Formula & Case & Functional & Remark & log10(rate on Ru(0001) / rate on hydroxylated SiC) at 150 °C & log10(rate on Ru(0001) / rate on hydroxylated SiC) at 250 °C & log10(rate on Ru(0001) / rate on hydroxylated SiC) at 350 °C \\
\hline
bare Ru(0001) versus 4H-SiC(0001), with one OH on each top Si atom & initial uptake of bis(ethylcyclopentadienyl)ruthenium with no inhibitor, precursor pressure of 10 Pa & transition-state theory on optB88-vdW//r²SCAN+rVV10 (no better than guessing on published processes) & r2SCAN+rVV10 missed its lab check on sticking probabilities; first steps on ideal surfaces, not a film's selectivity; this approach missed its lab check on selectivity; uptake on Ru(0001) may be too high; uptake on hydroxylated SiC may be too high & 26.8 & 22.9 & 20.2 \\